{"compound": "Ba3Au8Sn3", "space_group": "C2/m", "system": "119Sn Mössbauer spectrum", "method": "DFT-r2SCAN", "mean isomer shift against CaSnO3 or SnO2 [mm/s]": 2.08}
{"compound": "Ru5GeSi4", "space_group": "P4/mmm", "method": "DFT-r2SCAN", "electrons per atom (filled shells, Ru 4d)": 7.6, "band centre from the Fermi level (filled shells, Ru 4d) [eV]": -3.56, "electrons per atom (filled shells, Ge 4s)": 1.3, "band centre from the Fermi level (filled shells, Ge 4s) [eV]": -10.21, "electrons per atom (filled shells, Ge 4p)": 2.5, "band centre from the Fermi level (filled shells, Ge 4p) [eV]": -5.52}
{"compound": "Rb3Mg2PaO6", "space_group": "C2/m", "method": "DFT-r2SCAN", "hole mass (along b) [m_e]": 1.4, "hole mass (at 5° from the normal to the bc plane) [m_e]": 1.9, "hole mass (at 5° from c) [m_e]": 5.1}
{"compound": "MnRbOSe", "space_group": "Pmmn", "method": "DFT-r2SCAN", "computed band gap [eV]": 0.00}
{"compound": "EuI2·2H2O", "space_group": "C2/c", "method": "DFT-r2SCAN", "magnetisation [T]": 0.51}
{"compound": "Zn₅Ni₂La", "space_group": "Immm", "method": "DFT-r2SCAN", "mean Bader charge (La) [e]": 1.46, "mean Bader charge (Ni) [e]": -0.65, "mean Bader charge (Zn) [e]": -0.03}
{"compound": "TaSnYb₂O₆", "space_group": "C2/m", "method": "DFT-r2SCAN", "sizes of spin moments (with spin-orbit coupling, Yb) [μB]": 0.39, "net spin moment (with spin-orbit coupling) [μB per formula unit]": 0.76}
{"compound": "Ga₂Mg₃La", "space_group": "C2/m", "method": "DFT-r2SCAN", "nearest neighbours (Ga–Ga) [Å]": 2.43, "nearest neighbours (Mg–Ga) [Å]": 2.69, "nearest neighbours (La–Ga) [Å]": 3.26}
{"compound": "Zn₄La₂CaSi₄", "space_group": "Immm", "method": "DFT-r2SCAN", "mean Bader basin volume (Ca) [Å³]": 14.2, "mean Bader basin volume (La) [Å³]": 22.6, "mean Bader basin volume (Zn) [Å³]": 17.4, "mean Bader basin volume (Si) [Å³]": 23.3}
{"compound": "GaRu₆Nb₅", "space_group": "C2/m", "method": "DFT-r2SCAN", "absorption of a small sphere in water (400 to 700 nm) [μm²/μm³]": 7.6, "absorption of a small sphere in water (700 to 1350 nm) [μm²/μm³]": 3.3}
{"compound": "Ti₄La₄BaO₁₅", "space_group": "P3̄c1", "method": "DFT-r2SCAN", "volume [Å³ per atom]": 12.4}
{"compound": "TiCrF₅", "space_group": "C2/m", "method": "r²SCAN+U shifted to the HSE06 gap", "refractive index at long wavelengths": 1.53, "electronic permittivity": 2.34, "refractive index at 589 nm": 1.55, "birefringence at long wavelengths": 0.067, "birefringence at 589 nm": 0.081, "Abbe number": 27}
{"compound": "Sn₂Rh₃Mg₂", "space_group": "R3m", "method": "DFT-r2SCAN", "states at the Fermi level per eV per atom of its element (Rh 4d)": 0.65, "states at the Fermi level per eV per atom of its element (Sn 5s)": 0.061, "states at the Fermi level per eV per atom of its element (Sn 5p)": 0.57}
{"compound": "Zr₂N", "space_group": "P3̄m1", "method": "DFT-r2SCAN", "permittivity at 633 nm (ε1)": 2.6, "permittivity at 633 nm (ε2)": 19}
{"compound": "CuRhScY", "space_group": "F4̄3m", "method": "DFT-r2SCAN", "electrons per atom (filled shells, Y 4d)": 2.3, "band centre from the Fermi level (filled shells, Y 4d) [eV]": -2.41, "electrons per atom (filled shells, Sc 3d)": 1.7, "band centre from the Fermi level (filled shells, Sc 3d) [eV]": -2.08, "electrons per atom (filled shells, Rh 4d)": 8.4, "band centre from the Fermi level (filled shells, Rh 4d) [eV]": -2.58}
{"compound": "Co₂NbMg", "space_group": "Fm3̄m", "method": "DFT-r2SCAN", "energy of formation [eV per atom]": -0.05}
{"compound": "AgPd₂Sr₂", "space_group": "Immm", "method": "DFT-r2SCAN", "volume [Å³ per atom]": 24.4}
{"compound": "La4Cu3Au", "space_group": "Pmm2", "method": "DFT-r2SCAN", "states at Fermi level with spin-orbit coupling [per eV per atom]": 0.74}
{"compound": "Sc6Pd2S", "space_group": "P21/c", "method": "DFT-r2SCAN", "states at the Fermi level per eV per atom of its element (Sc 3d)": 1.09, "states at the Fermi level per eV per atom of its element (Pd 4d)": 0.14, "states at the Fermi level per eV per atom of its element (S 3p)": 0.040}
{"compound": "GaY₆Sb₂", "space_group": "P6̄2m", "method": "r²SCAN+rVV10", "computed band gap with spin-orbit coupling [eV]": 0.00}
{"compound": "Y₂B₃C₂", "space_group": "Cmmm", "method": "DFT-r2SCAN", "bulk modulus [GPa]": 155}
{"compound": "Sc10C3Bi4", "space_group": "I4/mmm", "method": "DFT-r2SCAN", "shear modulus [GPa]": 53.0, "Young's modulus [GPa]": 132, "Poisson ratio": 0.25, "density [g/cm³]": 6.40, "hydrostatic bulk modulus [GPa]": 86.8, "universal anisotropy index": 0.52}
{"compound": "TaNb2W5", "space_group": "I4/mmm", "method": "DFT-r2SCAN", "interband ε2 (3 eV)": 20, "interband ε2 (5 eV)": 24}
{"compound": "CuScSi", "space_group": "P6̄2m", "method": "DFT-r2SCAN", "reflectance (450 nm) [%]": 46, "reflectance (550 nm) [%]": 49, "reflectance (633 nm) [%]": 49, "reflectance (650 nm) [%]": 50}